| Formula | Symmetry | Case | Method | Remark | Mean density of states in a window of roughly ±0.4 eV centred on EF [states/eV per atom] |
|---|---|---|---|---|---|
| Pt2CuZn | P4/mmm | Zn-site Cd, 1 in 8 | HSE03 | doubtful: the average over energy may be far from the value at the Fermi level itself, and can even change the other way | 0.312 |